DFT results

compound & space group & functional & remark & ΔE$_f$ [eV per atom] \\
\hline
orthorhombic Ti$_2$ZnGa$_3$ & Cmmm & DFT (LDA) & doubtful: it includes the strain energy of another functional's geometry & -0.48 \\
orthorhombic Cs$_2$AuSb & Cmcm & DFT-HSE06 & doubtful: it includes the strain energy of another functional's geometry & -0.56 \\
rhombohedral CrMo$_2$C$_2$ & R$\bar{3}$m & DFT-PBEsol & - & -0.02 \\
trigonal CoRuNiSi$_6$ & P3m1 & DFT (LDA) & doubtful: it includes the strain energy of another functional's geometry & -0.47 \\
Sc3ZnN & Cmcm & MACE-MPA-0 (machine-learned potential) & - & -0.92 \\
Sr4BiSbBr2 & P21/m & AM05 & doubtful: it includes the strain energy of another functional's geometry & -1.52 \\
tetragonal Ba$_2$VInAl$_2$S$_8$ & P$\bar{4}$2m & PET-OMat-S (machine-learned potential) & - & -1.29 \\
tetragonal K$_2$ScH$_5$ & P4/mmm & DFT-HSE06 & - & -0.32 \\